Simulation summary

DFT-r2SCAN run on BaAgScSeS2 (space group P21/m) finished: calculated least direct gap = 0.79 eV
DFT-r2SCAN run on silver iridium oxide Ag2Ir2O7 (space group Fd-3m) (remark: the magnetic order is undecided) finished: largest atomic moment = 0.23 μB, magnetisation = 0.12 T, size of the spin polarisation at Fermi level = 22 %, lead of parallel spins over the best other order = 1 meV per magnetic atom
r2SCAN+rVV10 run on La3ReO6Cl3 (space group P63/m) finished: net magnetic moment = 0.00 μB/atom
r2SCAN+rVV10 run on copper hafnium iodide Cu2HfI6 (space group P-3), (2-1-15) slab (remark: perhaps lowered by a distortion) finished: surface energy = 0.14 J/m2
DFT-r2SCAN run on zirconium molybdenum carbide ZrMo2C2 (space group R-3m) finished: net magnetic moment = 0.00 μB/atom
DFT-r2SCAN run on CeTe2O6 (space group Pbcn) finished: bulk modulus = 44 GPa
DFT-r2SCAN run on MgZn2O3 (space group Immm), (130) surface finished: ionization energy = 5.09 eV
DFT-r2SCAN run on tantalum vanadium gold carbide TaVAuC (space group P-3m1) finished: density = 13.35 g/cm³, energy above competing phases = 85 meV/atom, cohesive energy = 6.33 eV/atom, states at Fermi level = 0.71 per eV per atom
AMSET in r2SCAN run on 2H-CuAlO2 (space group P63/mmc), temperature: 300, carriers: electrons, doping: 19 finished: mobility of electrons at 300 K by AMSET = 109 cm²/(V s), Seebeck coefficient with 10¹⁹ electrons per cm³ at 300 K by AMSET = -256 μV/K, peak power factor with electrons at 300 K by AMSET = 5.6 μW/(cm K²)
r2SCAN+rVV10 run on NaSb2Te2 (space group Immm) finished: density = 5.66 g/cm³, cohesive energy = 2.72 eV/atom, states at Fermi level = 0.157 per eV per atom
r2SCAN+rVV10 run on bismuth scandium oxide BiScO4 (space group I41md) finished: shear modulus = 75 GPa, Young's modulus = 196 GPa
DFT-r2SCAN run on ordered Sc2Te0.5S2.5 (space group C2/m), V_Sc^× finished: change of the net moment by a vacancy = 0.00 μB
DFT-r2SCAN run on (0 0 1) Li4CuGa2SbS8 surface (space group P-42m) finished: surface energy = 0.54 J/m2
DFT-r2SCAN run on ZrO(OH)2 (space group P21/c) finished: electronic permittivity by r2SCAN = 3.84
DFT-r2SCAN run on Zr3Ir (space group Pm-3n) finished: net magnetic moment = 0.00 μB/atom
DFT-r2SCAN run on magnesium thallium arsenide MgTlAs (space group P4/nmm) finished: density = 6.57 g/cm³, energy above competing phases = 42 meV/atom, cohesive energy = 2.64 eV/atom
DFT-r2SCAN run on tantalum niobium cobalt silicide Ta2NbCo3Si3 (space group Imm2), (1 3 0) slab, spin polarisation off finished: surface energy = 3.05 J/m2
DFT-r2SCAN run on potassium copper phosphide K2Cu6P5 (space group I4/mmm) finished: volume = 17.9 Å³/atom
DFT-r2SCAN run on Y-Ni-Au-Pb compound Y4NiAu3Pb4 (space group P-43m) finished: net magnetic moment = 0.00 μB/atom
r2SCAN+rVV10 run on LiBiSe2 (space group C2/c) finished: net magnetic moment = 0.00 μB/atom
r2SCAN+rVV10 run on iron platinum iodide FePt5I12 (space group I-4m2) finished: shear modulus = 8 GPa, Young's modulus = 21 GPa
DFT-r2SCAN run on Co5Zn8 (space group I-43m) finished: calculated band gap = 0.00 eV
DFT-r2SCAN run on Pd-Tl-In compound PdTl2In (space group Cmce) finished: net magnetic moment = 0.00 μB/atom
DFT-r2SCAN run on TmCu3I3Cl3 (space group C2/m) finished: bulk modulus = 13 GPa